First-principles data

compound, symmetry, theory, volume-specific absorption cross-section σ_abs/V of a small sphere in H₂O (400–700 nm) [μm²/μm³], volume-specific absorption cross-section σ_abs/V of a small sphere in H₂O (700–1350 nm) [μm²/μm³]
tetragonal Ga4NiSc5, No. 123, r2SCAN, 14, 4.3
tetragonal Ge2Rh2Yb, No. 139, r2SCAN, 20, 6.2
Sr2IrZn7, P-4m2, r2SCAN, 24, 3.8
Y2Pt3AuAl4, P-4m2, r2SCAN, 30, 5.1
hexagonal AcAg2Zn3, No. 191, r2SCAN, 19, 4.7
tetragonal GaPd5Sb, No. 123, r2SCAN, 16, 2.7
hexagonal Pd4V3, No. 191, r2SCAN, 11, 3.6
hexagonal Al4Ta5, No. 193, r2SCAN, 13, 4.6
monoclinic Mo4Nb, No. 12, r2SCAN, 9.8, 3.8
tetragonal LaPPt3, No. 107, r2SCAN, 15, 5.9
tetragonal ordered LaPt2Ge0.5Si1.5, No. 115, r2SCAN, 21, 6.8
cubic AuMgZnZr, No. 216, r2SCAN, 19, 5.4
hexagonal SiSrZn, No. 194, r2SCAN, 16, 2.9
orthorhombic InLa3Y, No. 63, r2SCAN, 17, 4.2
monoclinic Al3Au7Ca2, No. 10, r2SCAN, 30, 3.1
orthorhombic Ge4La3Ni2Pd2, No. 71, r2SCAN, 17, 8.1
monoclinic AuGe3La2, No. 12, r2SCAN, 12, 5.1
orthorhombic BaIn4Sr2, No. 71, r2SCAN, 26, 6.6
In5Bi3, Cmmm, r2SCAN+rVV10, 6.1, 1.5
trigonal ordered Hf0.5Zr1.5CSe, No. 156, r2SCAN, 21, 5.6
monoclinic Ir3Se2Te4, No. 12, r2SCAN, 8.6, 3.6
TiVMoRh, P4mm, r2SCAN, 10, 2.2
orthorhombic C4OZr5, No. 71, r2SCAN, 14, 13
Y2PdGa, P4/mmm, r2SCAN, 20, 6.1